First-principles data

With hybrid DFT (HSE06), we obtain for Ag4AuRu3(SO4)8 in P-1 a maximum atomic magnetic moment μ_max of 1.13 μ_B, a saturation magnetisation μ_0M_s of 0.05 T and a min(E_non-FM) − E_FM of -2 meV per magnetic atom.